Formula  Symmetry  System  Functional  Remark  Result
gaseous CHF2CF2CHF2  -  name: 1,1,2,2,3,3-hexafluoropropane  G0W0@ωB97X-D3(BJ)//ωB97X-D3(BJ)  not checked against measurements  binding energy of occupied level 15 (counted from the highest, with levels of like energy grouped) 38.6 eV; binding energy of occupied level 16 (counted from the highest, with levels of like energy grouped) 40.1 eV; binding energy of occupied level 17 (counted from the highest, with levels of like energy grouped) 40.7 eV
reaction chd* → cyclo[CH2CHCHCHCHCH]* + H* on Ir(111) precovered with 1.9 (EtCp) per nm²  -  1.61 nm² cell, chd: 1,3-cyclohexadiene  rev-vdW-DF2  this method missed its lab check on clean surfaces' barriers; any barrier to entering the layer is left out  energy of the transition state relative to the gas-phase reactant -1.63 eV
amorphous oxide with a metal composition of In:Ga:Zn = 2:3:1  -  Ga atom (bonded to 4 O at 1.84 to 1.90 Å) (the lower in coupling of 2 such), quenched sample no. 6, free of defects  r²SCAN with semicore states  such values missed their lab check; a learned potential made the glass  quadrupole coupling C_Q of ⁷¹Ga 9.4 MHz
(Zn, Ge)-codoped AlN in the rocksalt structure (25% and 25% of cation sites, respectively)  -  unstressed, disorder represented by a single Al$_{24}$Zn$_{12}$Ge$_{12}$N$_{48}$ quasirandom cell  DFT (LDA)  not checked against measurements  lattice constant a 4.112 Å
β-Si$_{3}$N$_{4}$  P6$_{3}$/m  Ir on the Si site, charge -2, spin 1/2, about C1 symmetry, nucleus: Si with 4 N at 1.64 to 1.76 Å, 3.14 Å from the atom with the most spin  hybrid DFT (HSE06)  the ground state is unsure  net spin on the atom (in its Voronoi cell) 0.007 electrons; net s spin on the atom (in its PAW sphere) -0.001 electrons; net p spin on the atom (in its PAW sphere) 0.001 electrons; net d spin on the atom (in its PAW sphere) 0.004 electrons
corundum-type Ga$_{2}$O$_{3}$  -  N on the O site, charge state -1  r²SCAN + T-matrix  not checked against measurements; the defect's scattering is probably a little low; a charged defect's resonance can depend on the cell's size  lowest resonant phonon-scattering frequency (sharp or broad, from the scattering phase shifts) 4.2 THz
Co(CO)$_{3}$(NO)* on Al/Co-terminated CoAl(110) precovered with 4.4 CH$_{3}$/nm²  -  cell cross-section 0.91 nm^2  RPBE//rev-vdW-DF2  a rough estimate, and no saddle  energy to press the molecule through the layer, relative to the gas 1.78 eV
amorphous Ga-Zn-O with Ga:Zn = 1:5  -  O atom (bonded to 1 Ga and 2 Zn; 2.79 Å from the defect) at an O vacancy holding one H (charge -1; as H on metal; the missing O was bonded to 4 Zn; nearest metals Zn at 1.6 Å, Zn at 1.8 Å, Zn at 1.8 Å, Zn at 2.5 Å and Zn at 3.4 Å)  HSE06 on r²SCAN geometries  such values missed their lab check; a learned potential made the glass; metals trap two of the electrons, and in HSE06 such forms are almost never as stable as charge +1  quadrupole coupling C_Q of ¹⁷O 4.98 MHz
cubic NiAl  Pm$\bar{3}$m  vacancy-assisted In migration, from substitutional In on the Ni sublattice plus an Ni vacancy, the most stable pair having In on an Al site  PBEsol on r²SCAN geometries  not checked against measurements; an upper bound; activation energies built on it missed their lab check  migration barrier (in all three dimensions) 2.63 eV; top of the highest hop in which the guest moves (above the lowest guest-vacancy pair) 1.20 eV
bare amorphous HfO$_{2}$ substrate  -  S atom (in SH; bonded to H, and to Hf of the surface; accepting an H bond from O) of reacted H2S (split into SH (on Hf) and H (on O)), surface concentration Γ = 0.84 nm⁻²  r²SCAN on r²SCAN+rVV10 geometries  one small patch, and a learned potential made the glass; other products may be lower  Bader charge of S (ground state) -0.51 e; Bader charge of S (with the core hole, counting its charge) -0.28 e; adsorbate's gain of Bader electrons with the core hole (which overstates the charge transfer) 0.30
orthorhombic Co$_{2}$Si  Pnma  random distribution of cobalt vacancies, 5% of Co sites or 3.1 defects per 100 total sites, initial magnetic moments parallel, no phonons, isotropic average  PBEsol + Kubo-Greenwood  may be somewhat high, as the method gives the perfect crystal a resistivity too; unreliable and perhaps mostly an artifact, as the method gives even the perfect crystal a sizable resistivity; the host has few or slow carriers, so it may be off severalfold; functionals differ widely on it; any ferromagnetism of this host is weak, and may not be real  residual resistivity of one spin channel alone (spin parallel to the starting moments) 200 μΩ cm; residual resistivity of one spin channel alone (spin antiparallel to the starting moments) 250 μΩ cm
Mo grain-boundary diffusion in the Σ = 11 (113)[1$\bar{1}$0] symmetric tilt GB of FCC Rh  -  -  RPBE  the same calculation in r2SCAN missed its lab check  energy of the substitutional Mo above the most stable state of Mo there 0.00 eV; energy of the pair of substitutional Mo and a vacancy on Rh sites above the most stable state of Mo there 1.37 eV
near-surface S out-diffusion in Ru(10$\bar{1}$1)  -  1.5 S/nm², subsurface (2.15–4.3 Å) → surface, most stable sites  RPBE on rescaled rev-vdW-DF2 geometries  not checked against measurements; a host atom moved far off its site; the saddle leads to a state with a displaced host atom  overall barrier (without zero-point energy) 0.30 eV
amorphous oxide with a metal composition of In:Ga:Zn = 1:2:1  -  In atom (bonded to 5 O; 3.35 Å from the defect) at interstitial H (charge -1; as H on metal; nearest metals Zn at 1.7 Å, Ga at 1.9 Å, Zn at 2.4 Å, Ga at 2.5 Å and In at 3.4 Å)  DFT (r2SCAN)  not checked against measurements; a learned potential made the glass; usually not the lowest form at this charge; without the cell's charged background, about 0.2 eV higher per unit of positive charge; with the core hole its sign may differ  initial-state In 1s binding-energy shift (relative to its element's mean in the defect-free film) 0.18 eV; initial-state In 1s binding-energy shift (relative to the same atom without the defect) 0.11 eV
cubic Ni  Fm$\bar{3}$m  B interstitial migration, ferromagnetic, B$_{2}$H$_{6}$ and H$_{2}$ partial pressures of 1 bar each, assuming a dilute solution and no compound formation  RPBE + harmonic transition-state theory  this method missed its lab check on diffusivities; beyond the dilute limit, so only a formal value  log10 of the permeability in atoms/(m s) (100 °C) 8.5; log10 of the permeability in atoms/(m s) (400 °C) 17.4; log10 of the permeability in atoms/(m s) (800 °C) 21.6
4H-SiC  P63mc  Ir on Si's site, 4H polytype, charge -2, spin 3/2, on the hexagonal site of Si, about C3v symmetry, nucleus: Si with 4 C at 1.83 to 1.90 Å, 3.07 Å from the atom with the most spin, mean of 6 alike  r²SCAN on HSE06 geometries  -  net spin on the atom (in its Voronoi cell) 0.046 electrons